Calculated properties

PBE0 predicts that a Ca vacancy defect (Vac_Ca) in alpha-CaF2 (remark: the host may rearrange around v_Ca(0)) has an acceptor ionization energy (0/-1) of 2.04 eV. r2SCAN meta-GGA gives a (010)-oriented Ca2InRhO6 surface in P21/c, #14 (O termination above O) an electron work function of 5.46 eV. r2SCAN meta-GGA predicts that the (111) surface of La4MgIr in F-43m (ending in 3 La over Mg3Ir) has an electron work function of 2.71 eV. r²SCAN with HSE06 band edges predicts that the Mg self-interstitial (Mg_i) in Mg2V2O7 in P-1, #2 (remark: further charges may be stable) has a trap level Et − Ev (+2/+1) of 2.72 eV, a trap depth Ec − Et (+2/+1) of 1.60 eV, a trap level Et − Ev (+1/0) of 3.45 eV and a donor ionization energy (+1/0) of 0.87 eV. HSE06 hybrid DFT predicts that B on Al's site next to a vacancy of N in wurtzite AlN in P63mc (remark: B_Al–v_N(-3) can rearrange into a lower defect; B_Al–v_N can rearrange into a lower defect) has a M_tot (q = -3) of 0 μB. r2SCAN meta-GGA gives a (010)-oriented Sr5Ga6O14 surface in P21/c, #14 (half a layer of Sr2Ga2O4 termination above O, from the bulk band edges) an ionization energy of 5.86 eV. r2SCAN meta-GGA gives a (100)-oriented V6CrMn surface in Amm2, #38 (V3Cr termination above V3Mn) an electron work function of 4.69 eV. r²SCAN with HSE06 band edges predicts that a substitutional N impurity at the S site (N_S) in Cu2MgSiS4 in I-42m, #121 (in the growth that favours it most) (remark: further charges may be stable) has a defect formation energy at mid-gap of 1.80 eV.